DFT results

## NaPt(SO4)2 (space group C2/m)
r2SCAN results
effective mass of holes in the b direction: 4.2 m0
a-axis hole effective mass: 11 m0

## SrY2Se4 (space group Pnma)
r2SCAN+rVV10 shifted to the HSE06 gap results
RI at 589 nm (along a): 2.62
index of refraction along b at a wavelength of 589 nm: 2.69
refractive index at 589 nm for light polarized along c: 2.68

## Ta2Pt3Se8 (space group Pbam)
r2SCAN results
EFG V_zz (Ta): -15.2 ×10²¹ V/m²
asymmetry parameter of the electric field gradient at Ta: 0.69
modulus of the tantalum nuclear quadrupole coupling e²Qq/h: 1167 MHz
maximum tantalum nuclear quadrupole resonance (NQR) frequency: 238 MHz

## YPd5Al2 (space group I4/mmm)
r2SCAN results
PDOS(E_F) of yttrium 4d orbitals per eV per atom of Y: 0.24
PDOS(E_F) of palladium 4d orbitals per eV per atom of Pd: 0.15
PDOS(E_F) of aluminum 3p orbitals per eV per atom of Al: 0.27

## Tl2P2S6 (space group Immm)
HSE06 results
calculated band gap: 2.73 eV

## NiZn3 (space group P6_3/mmc)
r2SCAN results
density of states at the Fermi level: 0.37 per eV per atom

## SrLa6OsBr12 (space group R-3)
r2SCAN+rVV10 results
shortest La–Os distance: 2.83 angstrom
shortest La–Br distance: 3.03 angstrom
shortest Sr–Br distance: 3.04 angstrom

## Fe10O9F11 (space group P1)
r2SCAN+U results
net spin moment: 0.03 μ_B/atom

## Hf2VPd4As4 (space group Pm)
r2SCAN results
density of states at the Fermi level: 0.28 per eV per atom

## CaCoTeO6 (space group Cc)
r2SCAN+U results
modulus of elasticity in shear: 60.5 GPa
elastic modulus: 155 GPa
Poisson ratio: 0.28
mass per unit volume: 4.87 g/cm^3
inverse volume compressibility: 108 GPa
universal anisotropy: 0.82

## Cs7Fe2O8 (space group P2_1/c)
r2SCAN+U results
shortest Fe–O distance: 1.72 angstrom
shortest Cs–O distance: 2.85 angstrom

## Ag6ZnIn (space group P4/mmm)
r2SCAN results
resistivity–mean free path product along the worst axis: 10.5 ×10⁻¹⁶ Ω m²

## SrCuGe (space group P-6m2)
r2SCAN results
ε″ (interband, 0.5 eV): 1.8
ε″ (interband, 0.75 eV): 1.5
ε″ (interband, 1 eV): 10
ε″ (interband, 1.25 eV): 26
ε″ (interband, 1.5 eV): 20
ε″ (interband, 2 eV): 8.4

## NiRhPt2 (space group P4/mmm)
r2SCAN results
calculated E_g (with SOC): 0.00 eV

## La2Rh3Au (space group R-3m)
r2SCAN results
optical dielectric constant (real part, 633 nm): -4.8
imaginary part of the relative permittivity at 633 nm: 22

## Na2PbTeSe (space group Cmcm)
HSE06 results
calculated band gap: 0.92 eV